Simulation summary

We ran r2SCAN on Mg on the Ti site at the (131) twin boundary in C54 TiSi$_2$ (minimum-energy site, area per solute 0.73 nm², a < b < c convention) and found that its shortest Mg-Si distance from the solute is 2.54 Å, its shortest Mg-Ti distance from the solute is 3.12 Å, its Bader charge of the Mg solute is 1.62 e and its Voronoi volume of the Mg solute is 15.0 Å³.